## amorphous HfO$_{2}$ with 6.7×10¹⁴ OH/cm², HfCl4 adsorbed on a full inhibitor layer of trimethoxy(phenyl)silane (bound by SiPh(OMe)3 + H* → SiC8H11O2* + CH4O; 2.5 per nm²), 1.19 nm² surface unit cell, gas-phase pressure of 10 Pa
transition-state theory on optB88-vdW//r2SCAN+rVV10 results
remark: not checked against measurements; one patch of a glass that a learned potential made; with estimated vibrations
base-10 logarithm of the equilibrium fractional coverage of the intact adsorbate at 250 °C, without reactions: -5.6

## bare ruthenium(0001), HfCl4 adsorbed on a full inhibitor layer of butanal (bound by butanal → C4H7O* + ½ H2; 3.8 per nm²), 1.57 nm² surface unit cell, gas-phase pressure of 10 Pa
transition-state theory on r2SCAN+rVV10 results
remark: not checked against measurements; it binds more strongly between the inhibitors; with estimated vibrations
base-10 logarithm of the equilibrium fractional coverage of the intact adsorbate at 250 °C, without reactions: -8.8

## a-Si$_{3}$N$_{4}$ with 4.3 NH$_{2}$/nm² and 4.3 NH/nm², bis(ethylbenzene)molybdenum adsorbed on a full inhibitor layer of acetic acid (bound by AcOH + NH2* → C2H3O2* + NH3; 4.3 per nm²), less one molecule per cell,, 1.16 nm² surface unit cell, gas-phase pressure of 10 Pa
transition-state theory on r2SCAN+rVV10 results
remark: not checked against measurements; one patch of a glass that a learned potential made; the slab has a lower form; with estimated vibrations
base-10 logarithm of the equilibrium fractional coverage of the intact adsorbate at 250 °C, without reactions: -5.1

## bare W(110), (diisopropylamino)silane adsorbed on a full inhibitor layer of (dimethylamino)trimethylsilane (bound by SiMe3(NMe2) → SiC5H14N* + ½ H2; 2.0 per nm²), 1.48 nm² cell, gas at 10 Pa
transition-state theory on r2SCAN+rVV10 results
remark: not checked against measurements; the inhibitors move aside, over an unknown barrier; with estimated vibrations
base-10 logarithm of the equilibrium fractional coverage of the intact adsorbate at 250 °C, without reactions: -2.1